Calculated properties

Crystal & System & Theory & Remark & Result \\
\hline
fluorine-passivated wurtzite ZnO(10-10) with 11.9 fluorine atoms per nm² & ligand transfer F* + Ga(NMe2)3 → NMe2* + GaF(NMe2)2, which hands NMe2 to a top Zn atom (originally bonded to 4 F and 1 O), simulation cell with a 1.34 nm² cross-section parallel to the surface & transition-state theory on rev-vdW-DF2//r²SCAN+rVV10 & r2SCAN+rVV10 missed its lab check on barriers; a higher saddle may lie on the way; its electronic state is in doubt; the path was followed in a higher electronic state; the surface is metastable, as it has a lower form & log10 of the rate constant of crossing the barrier in s⁻¹ (from the adsorbed state, 150 °C) -5.0; log10 of the rate constant of crossing the barrier in s⁻¹ (from the adsorbed state, 250 °C) -1.4; log10 of the rate constant of crossing the barrier in s⁻¹ (from the adsorbed state, 350 °C) 0.9 \\
rutile GeO$_{2}$ & Mn$_{\mathrm{Ge}}$ center, charge -1, spin 2, about D2h symmetry, nucleus: O with 2 Ge at 1.85 to 1.87 Å and 1 Mn at 1.92 Å, 1.92 Å from the atom with the most spin, mean of 4 alike & PBEsol on HSE06 geometries & - & isotropic ¹⁷O hyperfine coupling a 0.47 MHz; axial ¹⁷O hyperfine coupling b (A∥ = a + 2b) -1.70 MHz; quadrupole coupling eQVzz/h of ¹⁷O 6.91 MHz; net spin on the atom (in its Voronoi cell) 0.042 electrons \\